We ran RPBE on tetragonal ordered Hf0.5Zr0.5O2 in I41/a, #88 and found that its calculated lowest direct bandgap is 4.351 eV.

When monoclinic MoO8V3 in Cm, #8 is calculated with DFT (r2SCAN), the cell length a is 12.32 angstrom, the b is 3.698 angstrom, the c is 6.417 angstrom, the calculated density is 4.564 g cm⁻³, the mean nearest-neighbour distance is 1.809 angstrom and the β (conventional cell) is 110.4 degrees.